Calculated properties

compound & system & theory & remark & result \\
\hline
reactant complex (RC) of the protolysis MoF$_5$(g) + HCl(g) → MoClF$_4$(g) + HF(g) & multiplicity = 2 & ωB97M-V//ωB97X-D3(BJ) & not checked against measurements & enthalpy at 298 K relative to the separated reactants -25.4 kJ/mol \\
gas-phase protolysis MoCp(CO)2(NO) + N2H4 → Mo(NH2NH)(CO)2(NO) + CpH & - & ωB97X-D3(BJ) & - & activation entropy at 298 K and 1 bar (from separated reactants, singlet path) -187.0 J/(mol K); zero-point contribution to the activation enthalpy (from separated reactants, singlet path) -8.7 kJ/mol \\
C2H4 adsorbed on Mo/Si-terminated tetragonal MoSi2(110) & - & rev-vdW-DF2 & - & shortest bond from adsorbate C to surface Si 1.95 Å; shortest bond from adsorbate C to surface Mo 2.62 Å; shortest bond from adsorbate H to surface Mo 2.10 Å; longest C-H bond length within the adsorbate 1.15 Å; C-C bond length within the adsorbate 1.51 Å \\
gas-phase ion-pair formation e⁻ + B(CH2Ph)Cl2 → BCl2⁻ + CH2Ph⁺ + e⁻ & - & ωB97M-V//ωB97X-D3(BJ) & not checked against measurements & thermochemical threshold energy at 0 K 9.78 eV \\
bare TiN(100) & reaction MoOCl4 → MoOCl3* + Cl* at a full inhibitor layer of acetylacetone (enol) (bound by Hacac → C5H7O2* + ½ H2; 3.4 per nm²), 1.78 nm² cell, gas at 10 Pa & transition-state theory on r2SCAN+rVV10 & not checked against measurements; each molecule is taken to wait as the bound ion; its electronic state is in doubt; the adsorbed precursor is ionized, so this holds only at about one per cell; with estimated vibrations & Arrhenius activation energy of the reaction from the adsorbed state (400 °C) 1.60 eV; log10 of the prefactor of the reaction from the adsorbed state in s⁻¹ (400 °C) 10.9; log10 of the rate constant of the reaction from the adsorbed state in s⁻¹ (400 °C) -1.1; log10 of the forward rate per site in s⁻¹, ignoring the reverse reaction (400 °C) -1.1 \\
Si–C bond cleavage by aqueous HF$_2$⁻ in the low-k organosilicate cluster model SiF$_3$-CH$_3$ & explicit solvation by 3 further H2O, 1 mol dm⁻³ etchant, by an associative mechanism & r2SCAN-D4/SMD//B3LYP-D4 & this method missed its lab check & Gibbs energy barrier at 25 °C (largest rise from the reactants or any minimum reached first) 92.6 kJ/mol; log10 of the Eyring rate per bond in s⁻¹ (25 °C, 1 mol/L of etchant) -3.4 \\
an isolated pair of neutral Pt and Pb atoms & lowest electronic state found, relative to the separate atoms & scalar-relativistic CCSD(T) & not checked against measurements; lacks spin-orbit coupling, which matters here & interaction energy (1.2 Å apart) 161.7 eV; interaction energy (1.3 Å apart) 104.9 eV; interaction energy (1.4 Å apart) 67.75 eV; interaction energy (1.5 Å apart) 42.55 eV; interaction energy (1.6 Å apart) 25.50 eV; interaction energy (1.8 Å apart) 7.015 eV \\
Al(CH3CH(CH2)CH3)2Cp adsorbed on Al-terminated RuAl(100) & - & detailed balance with unit sticking on r2SCAN+rVV10//rev-vdW-DF2 & the same calculation in rev-vdW-DF2 missed its lab check on binding energies & log10 of the desorption rate constant in s⁻¹ (200 °C) 1.3; log10 of the desorption rate constant in s⁻¹ (300 °C) 4.7; log10 of the desorption rate constant in s⁻¹ (400 °C) 7.0 \\
reaction TiCpCl3* + Al(CH3)3* → Al(CH3)3Cl* + TiCpCl2* on Al-terminated Al3Ti(110) & - & RPBE//rev-vdW-DF2 & only an estimate, as no saddle converged & activation barrier from the separately adsorbed reactants 1.01 eV \\
a-InZnO (In:Zn = 2:1) & O atom (bonded to 4 In; 3.08 Å from the defect) at an O vacancy holding two H (charge 0; as two H on metals; the missing O was bonded to 4 In; nearest metals In at 2.1 Å, In at 2.2 Å, In at 2.7 Å, In at 3.0 Å and In at 3.5 Å) & r2SCAN & not checked against measurements; a learned potential made the glass; the structure isn't a minimum in HSE06; with the core hole its sign may differ & initial-state O 1s binding-energy shift (relative to its element's mean in the defect-free film) 0.20 eV; initial-state O 1s binding-energy shift (relative to the same atom without the defect) 0.20 eV \\
aqueous reaction H2O + H6O5Si3 (SMILES O[Si]1(O)O[SiH2]O[SiH2]O1) → Si(OH)3(OSiH2OSiH2OH) & 1 M undissociated species in pure water, implicit solvent only & ωB97M-V/SMD//B3LYP-D4 & checked against only a few measurements & Gibbs energy of reaction at 25 °C 13.3 kJ/mol; electronic energy of reaction -15.0 kJ/mol \\
a-SiO$_2$ (4.1 OH/nm²) & reaction MoF6 → MoF5* + F* at a full inhibitor layer of acetic acid (bound by AcOH + OH* → C2H3O2* + H2O; 3.4 per nm²), less one molecule per cell,, 1.45 nm² supercell & rev-vdW-DF2//r2SCAN+rVV10 & not checked against measurements; one patch of a glass that a learned potential made; the slab has a lower form & reaction energy (from the separated reactants to the adsorbed products) 0.09 eV \\